Calculated properties

amorphous InGaZnO4 of low density (5.53 g/cm³), O atom (bonded to 1 Ga and 2 Zn; 3.08 Å from the defect) at an O vacancy (charge +2; the missing O was bonded to 1 In and 2 Ga; nearest metals In at 2.1 Å, Ga at 2.6 Å, Ga at 2.6 Å, In at 3.3 Å and Zn at 3.4 Å)
functional: r²SCAN
remark: such values missed their lab check; a learned potential made the glass
quadrupole coupling C_Q of ¹⁷O: 5.60 MHz
field-gradient asymmetry η: 0.71